DFT results

At the RPBE level, B at the (20-21)[1-210] symmetric tilt grain boundary in hcp Ru (1.39 solute atoms per nm²) (remark: the same calculation in r2SCAN missed its lab check) shows a minimum segregation energy over all sites, relative to the most stable bulk Ru site (negative if bound) of -1.45 eV.